Simulation summary

When a neutral As vacancy (site 3 of 3) in Ca2Cu3NiAs4 (P-4m2) (30-atom cell, from the pure elements) is calculated with DFT-r2SCAN, the formation energy E_f is 3.30 eV.